Compound  Symmetry  System  Functional  Remark  Result
Au6SrSi (11-20) surface  R-3m  10.1 Å thin film  vdW-DF  -  WF 4.6 eV
InCa3N3 (001) surface  Cmcm  7.5 Å thin film  DFT-HSE06  -  average distance from each atom to its closest neighbor 2.197 Å; distance between the top and bottom atomic planes of the slab 5.448 Å; minimum distance between any two atoms 2.085 Å
ZrMg2O4  C2/m  -  AM05  -  directionally averaged hole effective mass (harmonic mean) 0.975 m_e
Ir3VTi4 (100) surface  I4/mmm  4.3 Å thin film  DFT-HSE06  -  electron spin polarization in an energy window around E_F -23.97 %; highest spin moment of any atom 2.685 μB
Mo3WPt4  Fmm2  -  DFT-r2SCAN  -  mean atomic volume 15 A^3/atom
TaZr5Ge4  P4/m  neutral Zr vacancy defect (4-fold site), supercell size: 30 atoms, reference: pure elements  LAK  doubtful: it includes the strain energy of another functional's geometry  defect formation energy 2.8 eV
V3WCo4Ge4  Pm  -  DFT-HSE06  -  density of states N(E) averaged over approximately E_F ± 0.4 eV 0.341 states/eV per atom; enthalpy of mixing ΔH_mix from the Pnma end members VCoGe and WCoGe -8.216 meV per atom
Zr4CoPd  P4/mcc  neutral Co-on-Pd antisite, 24-atom cell  DFT-HSE06  -  density of states N(E) averaged over approximately E_F ± 0.4 eV 0.867 states/eV per atom